Computed values

| formula | symmetry | theory | volume [A^3/atom] |
|---|---|---|---|
| Ca₂SrI₆ | P6̄2m | GGA-PBEsol | 34.6 |